Simulation summary

Calculations on the Ti_Si-C_i associate in 4H-SiC (4H polytype, charge +1, spin 1/2, on the quasi-cubic site of Si, about Cs symmetry, nucleus: Ti with 6 C at 1.98 to 2.59 Å, part of the defect, 2.31 Å from the atom with the most spin) with PBEsol on HSE06 geometries (remark: transition-metal guests' couplings missed their lab check; this charge is never the stable one; the orbital term is left out, and may be large) yield an axial ⁴⁷Ti hyperfine coupling b (A∥ = a + 2b) of 4.15 MHz.